First-principles data

formula  case  theory  remark  minimum energy thermochemically required for the reaction at 0 K [eV]
gas-phase dissociative ionization e⁻ + SnCp(OH) → SnCp + OH⁺ + 2 e⁻  -  B2GP-PLYP-D3(BJ)//ωB97X-D3(BJ)  not checked against measurements  16.95
the gas-phase dissociative ionization e⁻ + MeN=CH2 → CH3NCH⁺ + H + 2 e⁻  parent molecule: N-methylmethanimine  CCSD(T)//ωB97X-D3(BJ)  -  10.35
gas-phase dissociative ionization e⁻ + GeMe2Cl2 → GeMe2Cl⁺ + Cl + 2 e⁻  -  CCSD(T)//ωB97X-D3(BJ)  not checked against measurements  11.24
Cl-atom loss on electron ionization of gaseous SbClBr (products: SbBr⁺ + Cl + 2 e⁻)  -  CCSD(T)//ωB97X-D3(BJ)  not checked against measurements  11.34
gas-phase dissociative ionization e⁻ + Me2SO → CH3S(O)CH2⁺ (rearranged) + H + 2 e⁻  parent molecule: dimethyl sulfoxide  B2GP-PLYP-D3(BJ)//ωB97X-D3(BJ)  not checked against measurements  11.46
gas-phase dissociative electron attachment e⁻ + Se(NH2)(NEtMe) → Se(NH2)⁻ + NEtMe  -  B2GP-PLYP-D3(BJ)//ωB97X-D3(BJ)  not checked against measurements  0.62
gas-phase ion-pair formation e⁻ + SbMe → Sb⁺ + CH3⁻ + e⁻  -  ωB97M-V//ωB97X-D3(BJ)  not checked against measurements; an atom's spin-orbit lowering may be too small  10.65
the gas-phase dissociative ionization e⁻ + nHexNH2 → NH2CH2CH2CH2CH2 + C2H5⁺ + 2 e⁻  parent molecule: hexylamine  B2GP-PLYP-D3(BJ)//ωB97X-D3(BJ)  this method's mean absolute error is over its lab check's limit  11.72
gas-phase dissociative ionization e⁻ + AlBr3(OMe2) → AlBr2(OMe2)⁺ + Br + 2 e⁻  -  CCSD(T)//ωB97X-D3(BJ)  not checked against measurements  10.35
I⁻ + GeBrI<sub>2</sub>⁺ ion-pair channel of gas-phase GeBrI<sub>3</sub> under electron impact  -  PBE0-D3(BJ)//ωB97X-D3(BJ)  not checked against measurements  7.13
gas-phase dissociative ionization e⁻ + SiMe2 → SiMe⁺ + CH3 + 2 e⁻  -  r²SCAN-D4//ωB97X-D3(BJ)  not checked against measurements  10.08
Cl⁻ + SF<sub>4</sub>⁺ ion-pair channel of gas-phase SF<sub>4</sub>Cl under electron impact  -  PBE0-D3(BJ)//ωB97X-D3(BJ)  not checked against measurements  8.45